{"compound": "V6WSi", "space_group": "Pm-3", "method": "r2SCAN+SOC", "N(E) within ~0.4 eV of EF [states/eV per atom]": 0.879}